DFT results

| compound | space group | system | theory | remark | result |
|---|---|---|---|---|---|
| Pb$_{5}$SnSSe$_{5}$ | P1 | substitutional Bi on the Pb site (BiPb) (site 4 of 5), 1 in 15 | DFT (LDA) | doubtful: it includes the strain energy of another functional's geometry | substitution energy E$_{sub}$ 0.4 eV |
| Fe$_{2}$Ge | P$\bar{6}$2m | - | DFT-r2SCAN | - | unit-cell parameter a 6.521 angstrom; unit-cell edge length c 3.054 angstrom; theoretical density 8.164 g/cm³; mean distance to the closest neighbouring atom 2.417 angstrom; minimum atomic pair distance r$_{min}$ 2.344 angstrom |